## Li₁₃Ag₃Co₁₆C₆₄O₆₄ (R3m, no. 160)
r²SCAN results
density: 1.89 g/cm³
energy above competing phases: 354 meV/atom
cohesive energy: 5.62 eV/atom